Computed values

## H-passivated Ge(100)-2×1 with each dimer atom bonded to one H, reaction Ge-H* + BuSH → Ge-SBu* + H2 (BuSH = butanethiol), surface cell area 1.28 nm²
r2SCAN+rVV10 results
d_S-Ge (new bond, product state): 2.22 Å